Calculated properties

amorphous InGaZnO₄ with a low mass density of 5.24 g cm⁻³, 12 O atoms (those within 4 Å of the defect) at interstitial H (charge -1; as H on metal; nearest metals Ga at 1.6 Å, Zn at 2.4 Å, Zn at 2.4 Å, Zn at 2.8 Å and In at 3.0 Å); r²SCAN (remark: not checked against measurements; a learned potential made the glass; usually not the lowest form at this charge; without the cell's charged background, about 0.2 eV higher per unit of positive charge); average initial-state O 1s BE shift vs. the same atoms in the defect-free cell: -0.21 eV